Computed values

[rev-vdW-DF2] ordered Sn0.5Ge0.5Bi2Te4 (Cm, no. 8), two-dimensional structure, 1-layer slab (remark: doubtful): E_vac − E_VBM = 5.34 eV
[HSE06+D3] HBiSe2O6 (Cc, no. 9), two-dimensional structure, thickness of 3 layers (remark: doubtful): E_vac − E_VBM = 6.22 eV
[HSE03+SOC] ZrSe2I2 (C2/m, no. 12), two-dimensional structure, thickness of 3 layers: E_vac − E_VBM = 6.02 eV
[HISS] K2CdGeSe4 (100) surface (I-4, no. 82), 7.5 Å thin film: E_vac − E_VBM = 6.22 eV
[r2SCAN+D3(BJ)] ordered Ga0.25Al0.75P0.5Sb0.5 (010) surface (Cm, no. 8), 6.2 Å thin film: E_vac − E_VBM = 5.47 eV
[LDA] Ba2Bi2O2Te3 (C2/m), (010) surface, 4.3 Å film: E_vac − E_VBM = 4.93 eV
[rVV10] CuAsO2 (P-1, no. 2), two-dimensional structure, thickness of 3 layers: E_vac − E_VBM = 4.69 eV
[r2SCAN+SOC] Ba2Cu2Cd2S5 (100) surface (C2/m, no. 12), 13.2 Å thin film: E_vac − E_VBM = 3.72 eV